Simulation summary

Compound	Space group	Case	Functional	Remark	Result
freestanding (111)-oriented ZrO$_{2}$ thin film 6 cation layers thick, cut from the ferroelectric orthorhombic Pca2_1 phase	-	polar axis c, with 1 × (OH⁻ added on the positive face and H⁺ added on the negative face), doped with 1 Ge for Zr per 46 Å² cell, dopants in the outermost cation layer at the polarization's negative face	LDA on r2SCAN+rVV10 geometries	not checked against measurements; includes a lasting rearrangement of the host; sensitive to the arrangement of H	ΔE$_{vac}$(doped) − ΔE$_{vac}$(undoped) with ΔE$_{vac}$ taken as positive minus negative polar face -0.19 eV
Ni$_{2}$Si	Pnma, no. 62	Ir diffusion by exchange with a vacancy, substitutional on the Ni site, paired with a Ni vacancy, b < a < c setting	PBEsol on r2SCAN geometries	not checked against measurements	binding energy of the solute–vacancy pair (positive values mean binding) 0.15 eV
hydroxylated β-Ga2O3(010), with 5.8 terminal OH and 5.8 bridging OH per nm², after adsorbing 2.9 HF per nm²	-	removal of one surface atom as GaF3(g), 1.37 nm² cell	r2SCAN+rVV10	not checked against measurements; an upper bound; the starting surface has a lower form	minimum removal energy over the sites sampled, any ligands coming from the surface 5.68 eV
4H-CSi	P6$_{3}$mc, no. 186	Ta in an interstitial position (Ta$_{\mathrm{i}}$), 4H polytype, charge +2, spin 1/2, about Cs symmetry, nucleus: Si with 4 C at 1.84 to 2.01 Å and 1 Ta at 2.51 Å, 2.51 Å from the atom with the most spin, mean of 2 alike	r2SCAN on HSE06 geometries	the isotropic part lacks core polarization	²⁹Si isotropic hyperfine coupling constant 15.3 MHz; ²⁹Si anisotropic hyperfine parameter b (with A∥ = a + 2b) -1.51 MHz
HfO$_{4}$Zr	Pc, no. 7	complex formed by W replacing Hf and La replacing Hf (WHf–LaHf), polar orthorhombic phase, Hf and Zr in alternate (001) planes, charge -2, spin 3/2, about C1 symmetry, nucleus: La with 8 O at 2.23 to 3.00 Å, part of the defect, 3.44 Å from the atom with the most spin	r2SCAN on HSE06 geometries	hardly checked against measurements for such a metal; the isotropic part lacks core polarization	¹³⁹La isotropic hyperfine coupling constant -1.26 MHz; b(¹³⁹La) (A∥ = a$_{iso}$ + 2b) -0.15 MHz
solid Ga(C8H11N2)2(Me) (C8H11N2 has SMILES CC(C)N=Cc1ccc[n-]1)	-	molecular crystal, SG P21/c, 8 f.u./primitive cell, hypothetical packing modeled on the Al analog	r2SCAN-D4//rev-vdW-DF2	the same calculation in rev-vdW-DF2 missed its lab check on differences between like compounds	vibrationless sublimation energy Δ$_{sub}$E at 0 K 127.1 kJ/mol; estimated sublimation enthalpy ΔH$_{sub}$ at 298 K (static ΔE$_{sub}$ − 2RT) 122.1 kJ/mol; D4 dispersion correction to the static sublimation energy 79.6 kJ/mol
amorphous In-Ga-Zn oxide (In:Ga:Zn = 4:2:3)	-	In atom (with a share of the trapped electrons; neighbours O at 2.13, 2.18, 2.36, 2.38 and 2.58 Å; nearest metal In at 2.84 Å; 1.78 Å from the defect) at an O vacancy holding one H (charge -1; as H on metal; the missing O was bonded to 2 In and 1 Ga; nearest metals In at 1.8 Å, In at 1.8 Å, Ga at 2.1 Å, In at 3.1 Å and Ga at 3.2 Å)	r2SCAN ΔSCF	not checked against measurements; a learned potential made the glass; it may ionize in a larger cell; metals trap two of the electrons, and in HSE06 such forms are almost never as stable as charge +1; without the cell's charged background, about 0.2 eV higher per unit of positive charge	In 3d core-level shift (CLS) from the mean In binding energy in the pristine film -0.43 eV
monoclinic HfO$_{2}$	P2$_{1}$/c, no. 14	complex formed by W replacing Hf and Si replacing Hf (WHf–SiHf), charge +2, atom: W with 7 O at 1.87 to 2.22 Å, part of the defect	HSE06 ΔSCF on r2SCAN geometries	such values missed their lab check, which had only other elements	W 4f core-level binding energy shift relative to substitutional W on the Hf site in charge state +2 -0.40 eV
bare Cu(100) surface	-	ordered monolayer of the sulfonic acid C4H10O3S (R-SO3H → RSO3* + ½ H2, R = butyl), 4.51 molecules/nm², 2 per cell	r2SCAN+rVV10 on rev-vdW-DF2 geometries	this kind of calculation missed its lab check; such changes were mostly too negative	Φ$_{coated}$ − Φ$_{uncoated}$ -1.23 eV
NNb	P$\bar{6}$m2, no. 187	Ti in an interstitial position (Ti$_{\mathrm{i}}$)	RPBE on r2SCAN geometries	not checked against measurements	Ti defect formation energy (reference: elemental bulk Ti) 8.99 eV
GaP	-	Cl replacing P (ClP), 1 x 10^20 uncharged defects per cm³, chlorine relaxed away from the ideal site	PBEsol (partly with r2SCAN force constants) + T-matrix and Boltzmann transport	the same calculation in r2SCAN missed its lab check; rough, as an atom is too loosely held to be harmonic	mode-averaged phonon-defect scattering rate at ν = 0.5 THz 0.19 ns⁻¹; mode-averaged phonon-defect scattering rate at ν = 1 THz 5.1 ns⁻¹; mode-averaged phonon-defect scattering rate at ν = 1.5 THz 120 ns⁻¹; mode-averaged phonon-defect scattering rate at ν = 2 THz 180 ns⁻¹; mode-averaged phonon-defect scattering rate at ν = 3 THz 79 ns⁻¹
alpha-cristobalite SiO$_{2}$ (101) surface carrying 4.9 × 10¹⁴ single silanols/cm²	-	band of the torsion of OH bonded to Si (mixed with the torsion of OH bonded to Ge; one mode per cell) at the reacting site before the step Ge-O-H* + Hf(NMe2)4 → Ge-O-Hf(NMe2)3* + HNMe2 (earlier: GeCl4 binds at O-H and loses Cl as HCl, then H2O replaces the grafted group's Cl with OH, releasing HCl (three times)), simulation cell of 1.6 nm²	rev-vdW-DF2	not checked against measurements; less sure, as it couples to atoms that were held	absolute IR intensity A per cell (E-field perpendicular to the surface) 1.4 km/mol